- alpha-Al2O3 (space group R-3c, #167), Re_Al, charge +1, spin 3/2, about C3 symmetry, nucleus: Al with 6 O at 1.85 to 1.98 Å, 3.53 Å from the atom with the most spin, mean of 3 alike: r2SCAN on HSE06 geometries (remark: the isotropic part lacks core polarization) isotropic component of the aluminum-27 hyperfine interaction 3.80 MHz, b(²⁷Al) = (A∥ − A_iso)/2 0.64 MHz
- wurtzite AlN (space group P63mc), Fe on Al's site, charge -1, spin 2, about Cs symmetry, nucleus: Al with 4 N at 1.84 to 1.91 Å, 3.13 Å from the atom with the most spin, mean of 2 alike: PBEsol on HSE06 geometries (remark: not a gapped ground state in this method; the isotropic part lacks core polarization) isotropic component of the aluminum-27 hyperfine interaction 2.56 MHz, b(²⁷Al) = (A∥ − A_iso)/2 0.57 MHz